First-principles data

We ran r²SCAN+rVV10 on Cl substituting for Co at the coincidence interface of Si-terminated CoSi2(111) with two sheets of graphene (1 solute per 1.10 nm², 3:7 surface-cell coincidence, twist 10.9°, graphene strain 0.1% and 0.1%) (remark: not checked against measurements; an idealized interface, with no sites tried inside the graphene) and found that its free-surface segregation energy (substitutional, bulk CoSi2 reference, solute on the CoSi2 fracture face, negative = binding) is -3.94 eV. When S substituting for Si at the coincidence interface of Si-terminated CoSi2(111) with bcc Ta(110) (1 solute per 1.22 nm², 5:8 surface unit cell match, twist angle 24.7°, Ta strain 0.5% and -1.5%) is calculated with DFT (r2SCAN) (remark: not checked against measurements; an idealized interface, with no sites tried inside the Ta; the conductor would break within itself first), the free-surface segregation energy (substitutional, bulk CoSi2 reference, solute on the CoSi2 fracture face, negative = binding) is -2.03 eV.